Calculated properties

We ran r2SCAN+rVV10 on rhombohedral MgAl$_2$O$_3$(TeO$_3$) [R$\bar{3}$] and found that its net spin moment is 0.00 μB per atom.
When monoclinic Co$_2$P$_3$O$_{10}$ [P2$_1$] is calculated with r2SCAN+U, the net spin moment is 0.00 μB per atom.
When triclinic Ba$_5$H$_2$Se$_3$F$_{10}$ [P1] is calculated with r2SCAN+rVV10, the net spin moment is 0.00 μB per atom.
We ran r2SCAN+rVV10 on rhombohedral Hf$_3$Sn$_2$Se$_8$ [R$\bar{3}$m] and found that its net spin moment is 0.00 μB per atom.
We ran r²SCAN on tetragonal Cs$_2$PuO$_4$ [I4/mmm] and found that its net spin moment is 0.00 μB per atom.
When monoclinic Ca$_2$CrOsO$_6$ [P2$_1$/m] is calculated with r2SCAN+U, the net spin moment is 0.00 μB per atom.
When orthorhombic Be$_2$AsI [Pmmn] is calculated with r2SCAN+rVV10, the net spin moment is 0.00 μB per atom.
We ran r²SCAN on LiScBr2 [P63/mmc] and found that its net spin moment is 0.00 μB per atom.